{"compound": "amorphous InGaZnO4 with a low mass density of 5.24 g cm⁻³", "system": "Zn atom (bonded to 5 O at 1.96 to 2.27 Å), pristine, quenched model 1", "method": "r²SCAN", "remark": "such values missed their lab check; a learned potential made the glass", "zinc-67 quadrupolar coupling C_Q [MHz]": -10.8, "electric field gradient asymmetry parameter": 0.86}
{"compound": "thermal ALD of Ru on Ru(10-15) from alternating pulses of (EtCp)2Ru and H2O", "system": "doses: 10 Pa for 2 s then 100 Pa for 10 s, with 5 s purges", "method": "a mean-field microkinetic model on rev-vdW-DF2 (worse than guessing on published processes)", "remark": "this model missed its lab check; every site acts as a step edge in the model; the precursor already loosens a ligand as it lands; the model has no sink for the precursor's carbon, so any that stays limits growth; no sign that the precursor is stable; rests on which adsorbates are assumed to crowd each other; the precursor may go on decomposing, so the real window may end far lower; the film may be impure", "ALD window upper limit (scan range 50–400 °C) [°C]": 400}
{"compound": "amorphous indium gallium zinc oxide with an atomic ratio of In:Ga:Zn = 1:1:4", "system": "O atom (neighbours Zn at 1.98 Å (which has 4 O), Zn at 2.00 Å (4 O), Zn at 2.01 Å (3 O), Zn at 2.09 Å (4 O); 2.47 Å from the defect) at an O vacancy (charge +1; the missing O was bonded to 3 Zn; nearest metals Zn at 1.9 Å, Zn at 1.9 Å, Zn at 2.5 Å, Zn at 3.0 Å and Zn at 3.0 Å)", "method": "HSE06 on r2SCAN geometries", "remark": "a learned potential made the glass; it may ionize in a larger cell; this form is never the stable one in HSE06", "l = 0 component of the spin population in the atom's PAW augmentation sphere [electrons]": 0.009, "p-orbital spin population in the atom's PAW sphere [electrons]": 0.023}
{"compound": "elemental silicon (Si)", "space_group": "No. 227", "system": "Te on Si's site at the Frank partial of interstitial type, Burgers vector 1/3⟨111⟩, line along ⟨110⟩, fault plane (111), core structure: 5/7 ring, with every atom fourfold, one defect per 15.4 Å of line", "method": "r²SCAN", "remark": "not checked against measurements", "charge transition level ε(+1/0) at the dislocation core, relative to the bulk VBM [eV]": 0.36, "charge transition level ε(+2/+1) in the bulk, relative to the VBM [eV]": 0.42, "charge transition level ε(+1/0) in the bulk, relative to the VBM [eV]": 0.67}
{"compound": "SiH4 adsorbed on fluorinated monoclinic HfO2(001), with 7.6 bridging F per nm²", "system": "coverage 0.95 per nm², intact", "method": "r2SCAN+rVV10", "remark": "one of several forms of this termination; the surface is metastable, as it has a lower form", "shortest H-Hf bond length between adsorbate and surface [Å]": 2.27, "largest adsorption-induced change in Si-H bond length [Å]": 0.014}
{"compound": "the gas-phase dissociative electron attachment e⁻ + GaMe2(CF3) → GaMe2 + CF3⁻", "method": "B2GP-PLYP-D3(BJ)//ωB97X-D3(BJ)", "remark": "not checked against measurements", "minimum energy thermochemically required for the reaction at 0 K [eV]": 1.60}
{"compound": "wolfram (W)", "space_group": "No. 229", "system": "free-standing 0.22 nm thick (110) film, 1-atomic-layer slab, [1-1-1] transport direction, 300 K", "method": "RPBE on rescaled r2SCAN geometries", "remark": "not checked against measurements", "ballistic electrical conductance per unit transverse length [G₀/nm]": 9.18, "area-normalized ballistic conductance [×10¹⁵ S/m²]": 3.15, "ballistic conductance per area normalized to the bulk value": 3.65, "electrical conductivity normalized to the bulk value for the same constant relaxation time": 3.00}
{"compound": "gas-phase reaction MoCl5 + cyclo[OSiH2OSiH2] → Mo(OSiH2OSiH2Cl)Cl4", "system": "second reactant: a molecular model of a siloxane ring of two Si; surface modeled: silica", "method": "PBE0-D3(BJ)//ωB97X-D3(BJ)", "remark": "not checked against measurements", "H(TS) − H(separated reactants) at 298 K on the doublet (S = 1/2) surface [kJ/mol]": -43.7}
{"compound": "pseudomorphic Pd/Ag(111)", "system": "3 ML", "method": "r2SCAN+rVV10", "electronic work function (EWF) [eV]": 5.11, "shortest bond from the contact layer to a substrate Ag atom [Å]": 2.80, "first-layer Bader charge per atom [e]": -0.07, "magnitude of the topmost atomic layer's Hirshfeld magnetic moment per atom (spin only) [μ_B]": 0.42, "top-layer d-band centroid relative to the Fermi energy [eV]": -1.74}
{"compound": "dinickel silicide (Ni2Si)", "space_group": "No. 62", "system": "0.2 atomic percent excess nickel", "method": "PBEsol + transition-state theory with r2SCAN vibrations", "remark": "the same calculation in r2SCAN missed its lab check on diffusion in compounds; a lower path may exist", "Arrhenius activation energy of the a-axis net-transport diffusion coefficient (not the tracer one) of Ni at 300 °C [eV]": 2.60, "log10 of the mass-transport (non-tracer) diffusion coefficient of Ni along the a axis in cm²/s at 100 °C": -36.3, "log10 of the mass-transport (non-tracer) diffusion coefficient of Ni along the a axis in cm²/s at 300 °C": -24.1, "log10 of the mass-transport (non-tracer) diffusion coefficient of Ni along the a axis in cm²/s at 400 °C": -20.7}
{"compound": "the gas-phase reaction Si(OCH3)3(CH2CH2CH3) + cyclo[NHSiH2NHSiH2] → Si(OCH3)2(CH2CH2CH3)(cyclo[NSiH2NHSiH2]) + CH3OH", "system": "second reactant: a molecular model of a silazane ring of two Si; surface modeled: silicon nitride", "method": "ωB97X-D3(BJ)", "internuclear separation of the reacting Si–O bond in the first reactant [Å]": 1.64, "Mayer bond order of the first reactant's reacting silicon–oxygen bond": 1.21, "net charge on the Si atom in reactant 1 by Hirshfeld partitioning [e]": 0.51}
{"compound": "substitution of H2NSO3⁻ for H2O in aqueous [In(H2O)6]³⁺ to form [In(H2NSO3)(H2O)5]²⁺", "system": "ligand, in any protonation state: sulfamate", "method": "ωB97M-V/SMD//B3LYP-D4 with no outer waters", "remark": "this method missed its lab check; the method's mean absolute error on like measurements is 8.1 log units", "log10 of the complex formation constant at 25 °C": 3.1, "standard Gibbs free energy of reaction at 25 °C [kJ/mol]": -17.5}
{"compound": "layered hexagonal phase of AlN containing calcium at 12.5% and hafnium at 12.5% of the cation sites, constrained to stay flat", "system": "zero external stress, random alloy modelled by one Al36Ca6Hf6N48 SQS", "method": "r²SCAN", "remark": "not checked against measurements", "a lattice parameter [Å]": 3.430, "lattice parameter c [Å]": 4.357}
{"compound": "the aqueous cleavage of the Si-O bond of SiF3-OSiF3 (a cluster model of SiO2) by HF with H3O⁺", "system": "3 further explicit waters, etchant at 1 mol/L, its parts already together, associative path", "method": "PBE0-D3(BJ)/SMD//B3LYP-D4", "remark": "this method missed its lab check; rough, as its top isn't a saddle", "overall free-energy barrier ΔG‡ (25 °C, largest climb from the reactants or any earlier minimum) [kJ/mol]": 46.1, "log10 of the per-bond transition state theory rate in s⁻¹ at 25 °C with 1 M preformed etchant complex": 4.7}
{"compound": "Hf(MeCp)2Me(OMe) adsorbed on β-Si3N4(0001) with 6.0 F and 6.0 NH per nm²", "system": "coverage 0.67 per nm², intact", "method": "r2SCAN+rVV10", "surface distortion energy [eV]": 0.02, "adsorbate contribution to the deformation energy [eV]": 0.07, "adsorbate-surface interaction energy E_int at the adsorbed geometry [eV]": -0.85, "Ec^nl contribution to E_ads [eV]": -0.61}
{"compound": "inward hopping of H at the Si termination of C54-TiSi2(111)", "system": "axes a < b < c, 1.5 H atoms/nm², from its most stable site up to 2.15 Å deep to that 2.15 to 4.3 Å deep, no tunneling", "method": "rev-vdW-DF2 + harmonic transition-state theory", "remark": "not checked against measurements; the clean surface is partly reconstructed", "log₁₀[k(200 °C)/s⁻¹]": 8.1, "log₁₀[k(300 °C)/s⁻¹]": 9.0, "log₁₀[k(400 °C)/s⁻¹]": 9.7}
{"compound": "ZrO2 in the polar orthorhombic Pca2_1 phase", "system": "(111) layer biaxially strained by -2%", "method": "r2SCAN+rVV10", "⟨Z*⟩ of Zr [e]": 5.38, "⟨Z*⟩ of O [e]": -2.69}
{"compound": "*AlH(CH3)2Cl → *Al(CH3)2Cl + *H on the Al/Ni-terminated NiAl(110) facet", "method": "optB88-vdW//rev-vdW-DF2", "remark": "this method puts whole depositions too far uphill", "energy of reaction with all species adsorbed separately [eV]": -0.55}
{"compound": "isolated system of one neutral scandium atom and one neutral osmium atom", "system": "lowest electronic state obtained, classical binary collision, repulsive part of the potential only, energy in the centre-of-mass frame", "method": "scalar-relativistic MP2", "remark": "not checked against measurements; far from CCSD(T), as second order isn't enough", "transport cross section at 100 eV [Å²]": 3.92, "transport cross section at 300 eV [Å²]": 2.60, "transport cross section at 1000 eV [Å²]": 1.49}
{"compound": "titanium monosilicide (TiSi)", "space_group": "No. 62", "system": "randomly placed Ti vacancies, c = 3.1/100 per lattice site, or 6% relative to Ti sites only", "method": "r2SCAN on PBEsol geometries", "approximate Ti share of the projected DOS at the Fermi level [%]": 93, "approximate Si share of the projected DOS at the Fermi level [%]": 7}
{"compound": "an isolated pair of neutral Co and Nb atoms", "system": "lowest electronic state found, the interaction energy over the bare nuclei's repulsion", "method": "scalar-relativistic r2SCAN", "remark": "not checked against measurements", "screening function χ at an internuclear separation of 0.25 Å": 0.176, "screening function χ at an internuclear separation of 0.3 Å": 0.137, "screening function χ at an internuclear separation of 0.35 Å": 0.106, "screening function χ at an internuclear separation of 0.4 Å": 0.0847, "screening function χ at an internuclear separation of 0.45 Å": 0.0681, "screening function χ at an internuclear separation of 0.5 Å": 0.0552}
{"compound": "gas-phase reaction SiF3(OCH2CF3) → SiF3 + OCH2CF3", "method": "CCSD(T)//PBE0-D3(BJ)", "remark": "not checked against measurements", "bond dissociation enthalpy, ΔH_298 [kJ/mol]": 531.2}
{"compound": "the reaction AlH(CH3)2* + TiI4* → AlH(CH3)2I* + TiI3* on Al-terminated Al3Ti(110)", "method": "rev-vdW-DF2", "remark": "this method missed its lab check", "activation barrier from reactants adsorbed at infinite separation [eV]": 0.11}
{"compound": "O vacancy with added NH near the interface of amorphous Al2O3 on bixbyite In2O3(001)", "system": "0.1 Å from interface 1 on the amorphous Al2O3 side", "method": "HISS", "remark": "one site in one model; a nearby site is lower; a lower state of another sort isn't counted; a lower structure may be missing; not checked against measurements", "binding energy (positive if bound) relative to a free NH radical, charge +2 before and after [eV]": 0.49, "binding energy (positive if bound) relative to a free NH radical (Fermi level at the VBM of bixbyite In2O3) [eV]": 0.49, "binding energy (positive if bound) relative to a free NH radical (Fermi level at mid-gap of bixbyite In2O3) [eV]": 1.41}